Calculated properties

Q: What does HSE06 hybrid DFT give for SrPrCuSe3 (No. 62) (remark: 4f levels left out)?
A: The computed lowest direct bandgap is 1.80 eV and the computed energy gap including spin-orbit interaction is 1.73 eV.

Task: estimate the r²SCAN+rVV10 result for Er4Sb3Se (No. 166).
Answer: atomic volume 27 Å³/atom

Q: What does r2SCAN meta-GGA give for Be31FeO32 (No. 42)?
A: The shear modulus is 129 GPa and the Young's modulus is 322 GPa.

Task: estimate the HSE06 hybrid DFT result for Ca4Hf3TiO12 (No. 107).
Answer: computed band gap 4.8 eV

Q: What does HSE06 hybrid DFT give for GaOF (No. 92)?
A: The heat of formation is -2.3 eV per atom.

Task: estimate the r2SCAN meta-GGA result for hydrogen in an interstitial position in YNiGa5 (No. 123).
Answer: binding energy (BE) of one additional H atom -0.61 eV, volume occupied by a single inserted H atom 4.4 Å³ and change in total cell magnetisation on addition of one hydrogen atom 0.00 Bohr magnetons

Q: What does optB86b-vdW give for Ga8AsP7Se32 (I222)?
A: The ρ is 4.22 g/cm³ and the energy above the convex hull of competing phases is 30 meV atom⁻¹.

Q: What does HSE06 hybrid DFT give for Ba8La15TiO32 (No. 12)?
A: The ρ is 5.55 g/cm³ and the energy above the convex hull of competing phases is 39 meV atom⁻¹.

Q: What does r2SCAN meta-GGA give for Nb18Ga11Bi (C2)?
A: The bulk elastic modulus is 174 GPa.

Q: What does r2SCAN meta-GGA give for Sc2Zn2Al (Cmmm)?
A: The mean formation energy of a set of vacancies is 1.53 eV.

Q: What does DFT (PBEsol) give for NaIrO3 (Cmcm)?
A: The bulk elastic modulus is 105 GPa.

Task: estimate the HSE06 hybrid DFT result for defect chalcopyrite CdGa2Te4 (No. 82).
Answer: computed lowest direct bandgap 1.95 eV and computed energy gap including spin-orbit interaction 1.63 eV

Q: What does r2SCAN meta-GGA give for the CoPd8(110) surface (No. 139)?
A: The work function Φ is 5.0 eV.

Q: What does derived from HSE06, and from the study of doping limits (r²SCAN, against HSE06's band edges) give for Ca2NF (No. 141)?
A: The energy difference between the n-type and p-type doping limits is 1.76 eV.

Q: What does r²SCAN+rVV10 give for zinc-blende MgSe (F-43m)?
A: The closest approach in energy of the next band to the lowest conduction band in the vicinity of the CBM is 4.31 eV, the electron effective mass in the lightest direction is 0.22 m_0, the electron effective mass in the heaviest direction is 0.22 m_0, the absolute CBM offset between spin channels is 0.00 eV, the CB to CB+1 separation ΔE at the CBM k-point is 4.47 eV and the minimum splitting between the top two valence bands near the VBM is 0.00 eV.

Task: estimate the r2SCAN meta-GGA result for rock-salt SnSe (No. 225).
Answer: net magnetization 0.0 μB per atom

Q: What does r²SCAN+rVV10, against HSE06's band edges give for a palladium-on-aluminum substitution in Al2GeTe (No. 122)?
A: The donor CTL below the CB minimum is 1.43 eV, the acceptor energy level E_A measured from the top of the valence band is 0.70 eV and the deepest defect transition level, from the nearer of the VBM and CBM is 0.70 eV.

Task: estimate the r2SCAN meta-GGA result for Sr2Zn2As3 (No. 12).
Answer: net magnetization 0.0 μB per atom

Task: estimate the HSEsol result for K8Ag8Bi7InCl40 (No. 2).
Answer: net magnetization 0.0 μB per atom

Task: estimate the r²SCAN+rVV10, averaged at 300 K result for CsK2Sc(PO4)2 (No. 164).
Answer: direction-averaged hole mass 3.83 m_0

Q: What does HSE06 with spin-orbit coupling where it matters, at 300 K give for CdBe4Te5 (No. 82) (carriers: holes)?
A: The HSE06 hole DOS mass is 0.68 m_0.

Q: What does r²SCAN+rVV10 give for Dy3InSe2 (P-3m1)?
A: The heat of formation is -1.6 eV per atom.

Task: estimate the r²SCAN+U result for the (10-4) surface of Ti9O17 (P-1).
Answer: cation-site H2O adsorption energy -1.62 eV, cation-site CO adsorption energy -0.91 eV and cation-site adsorption energy of CO relative to that of H2O 0.72 eV

Task: estimate the r2SCAN meta-GGA result for Sr2Mg2P3 (No. 12).
Answer: heat of formation -1.2 eV per atom

Task: estimate the r2SCAN meta-GGA result for interstitial Ag in Zr2BN (Cmcm).
Answer: change in total cell magnetisation on addition of one silver atom 0.00 Bohr magnetons

Task: estimate the r2SCAN meta-GGA result for CaTiAsTe (No. 160).
Answer: atomic volume 24 Å³/atom

Q: What does r²SCAN+rVV10 give for the TiNF(001) surface (No. 59)?
A: The VBM depth below vacuum is 6.6 eV.

Q: What does the study of a defect (r²SCAN, against HSE06's band edges) give for sulfur in an interstitial position in YScO3 (No. 73)?
A: The E_form (mid-gap Fermi level, growth conditions favoring the defect) is 3.48 eV and the formation energy of the interstitial with the Fermi level at midgap, referenced to the pure element is 3.04 eV.

Q: What does r2SCAN meta-GGA give for La2In3Sn3 (No. 99)?
A: The bulk elastic modulus is 51 GPa.

Q: What does r2SCAN meta-GGA give for NiPdSi2 (No. 31)?
A: The net magnetization is 0.0 μB per atom.

Task: estimate the DFT (PBEsol) result for Pd7Se2 (P21/c).
Answer: bulk elastic modulus 165 GPa

Q: What does HSE06 hybrid DFT give for ScInN2 (No. 33)?
A: The computed lowest direct bandgap is 3.38 eV, the ρ is 5.25 g/cm³ and the energy above the convex hull of competing phases is 183 meV atom⁻¹.